Formula & Symmetry & System & Theory & Remark & Result \\
\hline
CH$_{2}$CHCH$_{2}$ adlayer on the Ir(111) surface & - & surface cell area 1.03 nm² & rev-vdW-DF2 & - & eΦ at an adsorbate coverage of 1.0 per nm² 4.96 eV; average Bader charge per adsorbate at a coverage of 1.0 nm⁻² -0.02 e; eΦ at an adsorbate coverage of 1.9 per nm² 4.49 eV; average Bader charge per adsorbate at a coverage of 1.9 nm⁻² -0.10 e; eΦ at an adsorbate coverage of 2.9 per nm² 4.14 eV; average Bader charge per adsorbate at a coverage of 2.9 nm⁻² -0.14 e \\
GaN(000$\bar{1}$) with adsorbed H & - & neutral O atom on N's site, θ_H = 0.75 ML, cell area 1.05 nm² & rev-vdW-DF2//r2SCAN+rVV10 & r2SCAN+rVV10 missed its lab check; the polar slab has an unscreened field & segregation energy from the fifth atomic layer to the top atomic layer (a covered site) (negative if favourable) 0.83 eV; energy of segregation to atomic layer 3 from atomic layer 5 (negative values favor segregation) -0.05 eV \\
Si(GeH$_{3}$)$_{3}$-GeH$_{3}$ + CH3C(O)OOH reaction in water (Si-Ge bond oxidation, cluster model of SiGe) & - & single-step oxidation in 1 M etchant, 3 extra water molecules treated explicitly & LC-ωPBE-D3(BJ)/SMD//B3LYP-D4 & this method missed its lab check; ωB97M-V's barriers for Ge and SiGe are far above those from measured etch rates & Gibbs free energy barrier at 25 °C (largest rise from the reactants or any preceding minimum) 152.2 kJ mol⁻¹; log10 of the per-bond transition state theory rate in s⁻¹ at 25 °C in 1 M etchant -13.9 \\
elementary step CH$_{3}$C(CH$_{2}$)N* + O* → CH$_{3}$C(CH)N* + OH* on Mo(321) & - & - & rev-vdW-DF2 & not checked against measurements & reaction energy at infinite separation of the adsorbed species 0.23 eV \\
o-hafnium(IV) oxide & Pca2$_{1}$ & copper interstitial defect & DD-RSH-CAM & this charge state isn't settled & r$_{min}$(Cu–O), charge state q = -3 2.00 angstrom \\
perovskite SrTiO$_{3}$ with 1 Sr substituting for Ti and 1 O vacancy per 8 formula units & - & lowest-energy config. found, stress = 0, SG P1, pseudocubic a ≤ b ≤ c, single domain, 0 K, const. strain & DFT (PBEsol) & the same calculation in r2SCAN+rVV10 missed its lab check; the cell is polar, so this may be a frozen ferroelectric's response; omits the quantum motion that keeps real SrTiO3 non-polar & min. principal dielectric constant (static) 33.1; middle eigenvalue of ε$_{static}$ 45.9; largest principal component of the total (electronic + ionic) static dielectric tensor 56.2 \\
the reaction CH3C(CH2)CH3* → CH3C(CH2)CH2* + H* on Al-terminated RuAl(100) precovered with 1.9 tmm per nm² & - & 1.07 nm² cell, tmm: trimethylenemethane & rev-vdW-DF2 & this method missed its lab check on clean surfaces' barriers; any barrier to entering the layer is left out & transition-state energy referenced to the vapour-phase reactant 0.28 eV \\
β-gallium sesquioxide & - & complex formed by a hydrogen interstitial defect and substitutional lithium on the gallium site, charge -1, at a 4-fold site of Ga, Cs symmetry, local vibrational mode: the 2nd highest of 2, a bend or wag of H across its bond to O & DFT (r2SCAN) & may lie within the host's longitudinal optical band & harmonic vibrational frequency 829 cm^-1; harmonic frequency with ⁶Li replacing ⁷Li at the defect's Li site 833 cm^-1 \\
isolated neutral Sc–Pd atom pair & - & lowest state found, impact parameter b = 0, vs. E$_{cm}$ & scalar-relativistic LDA & not checked against measurements & closest-approach distance at 1000 eV 0.590 angstrom; closest-approach distance at 3000 eV 0.4045 angstrom \\
amorphous multicomponent oxide with In, Ga and Zn cations in a mole ratio of 1:3:2 & - & O atom (neighbours Ga at 1.86 Å (which has 4 O), Ga at 1.88 Å (4 O), Zn at 1.95 Å (4 O); 2.39 Å from the defect) at an O vacancy (charge 0; the missing O was bonded to 2 In, 1 Ga and 1 Zn; nearest metals In at 1.8 Å, In at 1.9 Å, Ga at 2.2 Å, Zn at 2.5 Å and Ga at 3.6 Å), broadened by 1 eV, energy scale aligned to the experimental peak of ZnO & r2SCAN with a full core hole & not checked against measurements; a learned potential made the glass & O K-edge absorption cross section at the 1st of 3 peaks 1.19 Mb; maximum cross-section σ$_{max}$ of O K-edge absorption peak 2 of 3 0.56 Mb; O K-edge XANES peak cross-section (peak 3 of 3) 0.48 Mb \\
ZrO$_{2}$ with the monoclinic P21/c structure and dual cation substitution by Ga (3.12%) and Ta (3.12%) & - & zero external stress, random alloy modelled by one Zr$_{30}$GaTaO$_{64}$ SQS & DFT-LDA & not checked against measurements & mean electronic dielectric constant 5.31 \\
hydroxylated anatase TiO$_{2}$(001) at a terminal OH coverage of 4.7 nm⁻² & - & O atom (bonded to H and C, and to Ti of the surface) of intact adsorbed iPrOH, adsorbate coverage of 0.78 per nm² & PBEsol ΔSCF on r2SCAN+rVV10 geometries & not checked against measurements; the real surface's full reconstruction is left out & core-level O 1s binding-energy shift (relative to O bonded to H and C in gaseous iPrOH) 0.23 eV \\
one CH$_{4}$ molecule on a freestanding h-BN monolayer with one hydrogen-passivated nanopore (a six-atom hexagon removed, 6 rim atoms, one H per rim atom) & - & in its physisorption well on the way in & r2SCAN+rVV10 & - & vertical distance from the center of mass (COM) to the sheet's midplane 2.75 angstrom; in-plane distance from the molecule's centre of mass to the defect centre 0.60 angstrom; molecular Bader charge 0.00 e; shortest distance from the molecule's H to the sheet's H 2.51 Å; minimum H(molecule)–B(membrane) separation 3.11 angstrom; minimum C(molecule)–H(membrane) separation 3.13 angstrom \\
Al in place of Hf paired with a vacancy of O at the 180° domain wall on (010) in polar orthorhombic (Pca21) HfO2 & - & with the tetragonal pattern reversed and the polar layers in register, which is locally Pbca, charge +1, defect at (0, 0, 0) and (-0.25, -0.25, -0.25) of the non-polar parent's cell, 3-fold O site, one defect per 53 Å² of wall & LDA on r2SCAN+rVV10 geometries & not checked against measurements; the defect partly reverses its neighbours; the defect changes its form as the wall passes; a layer can be half reversed, so the wall's places are only nominal; uncorrected for its images' field, which can attract the wall & defect binding energy at the domain wall, where positive values favour binding -0.060 eV \\
second activated complex formed as water breaks the Si–N bond of Si(NH$_{2}$)$_{3}$-N(CH$_{3}$)$_{2}$ (a cluster mimicking SiCN) with the help of H$_{3}$PO$_{4}$ in an aqueous medium & - & 3 further explicit waters, etchant at 1 mol/L, associative path; at this point: 2 H transfers & B3LYP-D4/C-PCM & - & Si–N(leaving group) distance 1.985 angstrom; absolute value of the imaginary frequency 665 cm^-1 \\
bare Cu(111) & - & one impact of a neutral 25 eV F atom, incident along the normal, aimed at a point 0.1 Å from the highest Cu atom, on a line that passes 0.10 Å from Cu at the top and 1.36 Å from Cu 2.1 Å below the top, slab at 0 K, at the moment of the greatest force on the projectile & PBEsol on r2SCAN geometries & not checked against measurements; the pseudopotentials make the closest collision's repulsion too low; one trajectory, not a mean & E$_{pot}$ relative to the resting slab plus the isolated projectile 17.82 eV \\